Calculated properties

Formula; Space group; Case; Functional; Electron affinity [eV]
rock-salt CsCl; Fm-3m; (001) surface, 7.1 Å film; DFT (r2SCAN); 0.6
VReS4; -; two-dimensional crystal; hybrid DFT (HSE06); 4.9
rutile GeO2; P42/mnm; (001) surface, 5.8-Å-thick slab; DFT (PBEsol); 5.6
Rb2ClI; P4/mmm; (110) surface, 5.8-Å-thick slab; revPBE+D3(BJ); 0.6
marcasite-type OsP2; -; (010) surface, 11.8-Å-thick slab; hybrid DFT (HSE06); 4.7
Al4C2Si; R-3m; (11-20) surface, 7.1 Å film; DFT (r2SCAN); 3.8
Ca2SbBr; P-6m2; (11-20) surface, 5.3-Å-thick slab; PBE+D3(BJ); 2.7
PbSe; -; thin film exposing the (110) face, thickness ~13 Å, Ge replacing the outermost Pb atoms; HSE06@PBE; 4.6